Computed values

Task: estimate the DFT (PBE) result for Pb₂LaNbO₆ [No. 12] (-0.5% biaxial strain in the (010) plane).
Answer: conduction-band effective mass 0.36 m_e

Task: estimate the DFT (PBEsol) result for La₄Y₂O₉ [No. 146] (-1% biaxial strain in the (0001) plane).
Answer: conduction-band effective mass 1.15 m_e

Q: What does PBE+D3 give for Suzuki phase Na₆CdCl₈?
A: The conduction-band effective mass is 0.54 m_e.

Q: What does DFT (PBE) give for CdInGaO₄ [No. 74] (-0.75% biaxial strain in the (100) plane)?
A: The conduction-band effective mass is 0.16 m_e.

Q: What does DFT (PBEsol) give for ordered Mg₀.₇₅Zn₀.₂₅O [No. 166] (at 6 GPa)?
A: The conduction-band effective mass is 0.35 m_e.

Task: estimate the r2SCAN meta-GGA result for wurtzite AlAs [P63mc] (remark: doubtful).
Answer: conduction-band effective mass 0.31 m_e
In the lab, AlAs (F-43m) shows an electron mass of 0.35 m_e (density-of-states, approximate).

Q: What does DFT (PBE) give for ordered Ga₀.₃₇₅Al₀.₆₂₅N [No. 8] (-1% biaxial strain in the (001) plane)?
A: The conduction-band effective mass is 0.30 m_e.

Task: estimate the rev-vdW-DF2 result for ordered Sn₀.₅Ge₀.₅O₂ [No. 30] (-3% biaxial strain in the (001) plane).
Answer: conduction-band effective mass 0.20 m_e

Q: What does DFT (PBE) give for Ba₂ScTaO₆ [No. 38] (remark: doubtful)?
A: The conduction-band effective mass is 0.74 m_e.

Task: estimate the DFT (PBE) result for AsPS₄ [No. 82] (remark: doubtful).
Answer: conduction-band effective mass 0.99 m_e

Task: estimate the DFT-LDA result for Zn6SSe3Te2 [P3m1].
Answer: conduction-band effective mass 0.09 m_e

Task: estimate the DFT (PBE) result for SnSiO4 [Pmmm] (at 20 GPa).
Answer: conduction-band effective mass 0.30 m_e